Q: What does rev-vdW-DF2//r2SCAN+rVV10 give for the reaction O-H* + MoF6 → O-MoF5* + HF on disordered RuO2 layer on Ru(0001), with 3.8 OH per nm² (a model of ruthenium's native oxide) (1.57 nm² cell) (remark: not checked against measurements; a structure isn't fully relaxed; its electronic state is in doubt; one patch of a glass that a learned potential made; the reference surface relaxed to a lower form)?
A: The ΔE, separated reactants → adsorbed products is -1.16 eV and the reaction energy from the separated reactants to the separated products is -0.53 eV.

Task: estimate the rev-vdW-DF2 result for the reaction cyclo[C(CHCH2)CHCHCHCHCH]* + O* → cyclo[C(CHCH)CHCHCHCHCH]* + OH* on Ru(0001) (remark: not checked against measurements).
Answer: ΔE_rxn (species adsorbed separately) 0.51 eV

Task: estimate the rev-vdW-DF2 result for CHCHCHCHCHCH* → CHCHCHCH* + C2H2* on Mo(110) (remark: not checked against measurements).
Answer: ΔE_rxn (species adsorbed separately) -1.05 eV

Task: estimate the r2SCAN+rVV10 result for the reaction MoCl5 → MoCl4* + Cl* on bare WC(0001), ending in W (0.88 nm² supercell) (remark: not checked against measurements).
Answer: ΔE_rxn (separated reactants → adsorbed products, surface annealed) -6.71 eV

Task: estimate the optB88-vdW//rev-vdW-DF2 result for CH3OH* → CH3O* + H* on the N-terminated ε-TaN(10-11) surface (remark: not checked against measurements).
Answer: ΔE_rxn (species adsorbed separately) -1.84 eV

Task: estimate the optB88-vdW//rev-vdW-DF2 result for the decomposition of surface-bound SiH2F to surface-bound SiHF and hydrogen adatom on Ir(111) (remark: not checked against measurements).
Answer: ΔE_rxn (species adsorbed separately) -1.01 eV

Task: estimate the optB88-vdW//rev-vdW-DF2 result for the reaction Ru(cyclo[CCHCHCHCHCH])(chd)* → Ru(chd)* + cyclo[CCHCHCHCHCH]* on Al-terminated RuAl(100) (chd: 1,3-cyclohexadiene) (remark: this method puts whole depositions too far uphill).
Answer: ΔE_rxn (species adsorbed separately) 0.17 eV

Q: What does rev-vdW-DF2//r2SCAN+rVV10 give for the reaction H* + H* → H2(g) (recombinative desorption) at the two atoms of one dimer (Si-H and Si-H) on otherwise clean Si(001)-2x1 strained in plane by −3.0% (2.22 nm² surface cell) (remark: not checked against measurements)?
A: The reaction energy to the separated products is 1.75 eV, the ΔE_rxn (adsorbed products, before desorption) is 1.67 eV and the ΔE_des of the gaseous product is 0.08 eV.

Q: What does RPBE//rev-vdW-DF2 give for the reaction MoO2NCl* → MoO2N* + Cl* on Mo/N-terminated β-Mo2N(001) (remark: this method puts whole depositions too far uphill)?
A: The ΔE_rxn (species adsorbed separately) is -0.12 eV.

Q: What does RPBE//rev-vdW-DF2 give for the reaction AlH(N(CH3)2)2* → AlH(N(CH3)2)* + N(CH3)2* on Al/Sc-terminated Al3Sc(111) (remark: this method puts whole depositions too far uphill)?
A: The ΔE_rxn (species adsorbed separately) is 0.37 eV.

Q: What does optB88-vdW//r2SCAN+rVV10 give for the reaction O-H* + MoO2Cl2 → O-MoO2Cl* + HCl at a full inhibitor layer of butylamine (bound by BuNH2 + OH* → C4H10N* + H2O; 3.6 per nm²), less one molecule per cell, on amorphous Al2O3 surface with an OH density of 7.2 nm⁻² (1.11 nm² supercell) (remark: not checked against measurements; one patch of a glass that a learned potential made; the separated products may be too high; the slab has a lower form)?
A: The reaction energy from the separated reactants to the separated products is -0.40 eV.

Q: What does ωB97M-V//r2SCAN+rVV10 give for the reaction Mo(CO)3(cht·H)* + H2 → Mo(CO)2(cht·H)(H2)* + CO on amorphous SiO2 with 4.1 OH per nm², carrying the product of O-H* + Mo(cht)(CO)3 → O-Mo(CO)3(cht·H)* (1.45 nm² supercell) (remark: not checked against measurements; one patch of a glass that a learned potential made; the slab has a lower form)?
A: The reaction energy from the separated reactants to the separated products is 0.71 eV.